Task: estimate the r2SCAN+rVV10 result for the reaction Nb-O + CH3OH → Nb-OCH3 + H-O of one molecule with one Nb-O bond in amorphous Nb2O5 (at one 3.39 Å bond picked for a low transition state, with the attacked Nb bonded to 5 O, and the leaving O to 2 Nb at angles of 113° and 134° to the bond, in the product) (remark: a learned potential made the glass; other bonds change too; the attacked bond doesn't fully break).
Answer: Bader charge of the attacked Nb 2.78 e, Bader charge of the leaving O -1.25 e, Bader charge of the molecule's O -1.22 e and Bader charge of the transferred H 0.65 e